Simulation summary

DFT-r2SCAN predicts that an In atom (neighbours O at 2.10, 2.15, 2.18, 2.27 and 2.33 Å; nearest metal Ga at 2.92 Å; 2.03 Å from the defect) at an O vacancy (charge +1; the missing O was bonded to 2 In and 1 Zn; nearest metals In at 2.0 Å, In at 2.0 Å, Zn at 2.2 Å, Zn at 3.1 Å and Ga at 3.1 Å) in low-density non-crystalline InGaZnO4 (mass density 5.24 g/cm³) (remark: not checked against measurements; a learned potential made the glass; this method's Ga and In couplings were 30 to 70% too small in two measured radicals; the isotropic part lacks core polarization; this form is never the stable one in HSE06) has an isotropic hyperfine constant A_iso of ¹¹⁵In of 975 MHz, a weakest principal hyperfine coupling to the indium-115 nucleus of 941 MHz, a middle eigenvalue of the In-115 hyperfine matrix (ordered by magnitude) of 943 MHz and a ¹¹⁵In hyperfine coupling tensor principal component (largest in magnitude) of 1042 MHz.